First-principles data

Task: estimate the r2SCAN+rVV10 result for YThTe4Cl (No. 107).
Answer: width of the hyperbolic range of photon energy 1.11 eV, chroma C* 6, lightness L* 67, redness a* -6, yellowness b* 0.00 and least plasma energy over polarisations 0.16 eV